Computed values

| Compound | Space group | Functional | Computed electronic band gap [eV] |
|---|---|---|---|
| InSb3SeSTe4 | Pm, No. 6 | HSEsol | 0.59 |